First-principles data

Task: estimate the TASK result for 8H-silicon carbide (space group P6_3mc, No. 186).
Answer: electron effective mass 0.35 m0
In the lab, SiC (α, wurtzite, P63mc) shows an electron mass of 0.6 m_e.